- Al₂NiPtTi₂ (space group P-6m2, no. 187): WC mean density of states in a window of roughly ±0.2 eV centred on EF 0.796 states/eV per atom
- RbMnSe2 (space group I-4m2): AM05 formation enthalpy -0.6 eV/atom
- W2Al (space group I4/mmm): LDA mean density of states in a window of roughly ±0.2 eV centred on EF 0.709 states/eV per atom, average Fermi velocity 3.862 10⁵ m/s
- ZnCu₃MnHf (space group R3m, no. 160): GGA-PBEsol (remark: not the ground state) net spin moment 0.4 μ_B/atom
- Sr₂PBr (space group I4₁/amd, no. 141): optB88-vdW volume 31 A^3/atom
- CdPt3O6 (space group Cmmm): GGA-PBEsol (remark: without LO-TO splitting) top zone-centre optical mode 694 cm⁻¹
- W₂TiC₂ (space group Immm, no. 71): r²SCAN formation enthalpy -0.4 eV/atom
- TiSi3C4 (space group P3m1), +0.8% uniaxial strain along [1-100]: PBEsol on HSE06 bands with spin–orbit coupling (remark: doubtful) spherically averaged electron mobility μn (300 K) 132.1 cm² V⁻¹ s⁻¹, μe along the stress axis at 300 K 196.5 cm² V⁻¹ s⁻¹, mean transverse electron mobility (⊥ to the loading axis, 300 K) 99.90 cm² V⁻¹ s⁻¹
- Li₂KF₃ (space group Immm, no. 71), (010) biaxial strain, ε = +1.6%: HISS volume 12 A^3/atom
- AlNbTaTi (space group F-43m, no. 216): PET-OMAD-S (machine-learned potential) G_VRH 35.75 GPa, Hill-averaged Young's modulus 99.11 GPa, elastic stiffness c11 161.0 GPa, elastic stiffness c12 137.7 GPa, elastic stiffness c44 72.29 GPa, polycrystalline Poisson's ratio ν (Hill average) 0.386
- AgPd₃ (space group Cmmm, no. 65): HSE mean density of states in a window of roughly ±0.2 eV centred on EF 0.788 states/eV per atom, average Fermi velocity 4.228 10⁵ m/s
- BaSr3Ca2O6 (space group C2/m): LDA (remark: doubtful) directional harmonic mean hole mass ⟨1/mh*⟩⁻¹ 0.764 m₀